DFT results

Crystal	Symmetry	Case	Theory	Mean isomer shift against CaSnO3 or SnO2 [mm/s]
orthorhombic Ru₂Sn₂Zn₃	#62	119Sn Mössbauer parameters	r²SCAN	1.75
orthorhombic GeSe₄Sn₃	#31	119Sn Mössbauer parameters	r²SCAN+rVV10	3.66
tetragonal AsSn₃Te₂	#139	119Sn Mössbauer parameters	r²SCAN+rVV10	3.11
tetragonal Pt₄Sn₃Sr₂Ti	#115	119Sn Mössbauer parameters	r²SCAN	1.59
SrPt2Sn2	P21/m	119Sn Mössbauer spectrum	r²SCAN	1.72
monoclinic CaO₁₃P₃Sn₃	#11	119Sn Mössbauer parameters	r²SCAN	2.03
monoclinic Ge₂Ir₂La₄Sn₃	#12	119Sn Mössbauer parameters	r²SCAN	1.90
orthorhombic AgAu₂Sn₃	#62	119Sn Mössbauer parameters	r²SCAN	2.52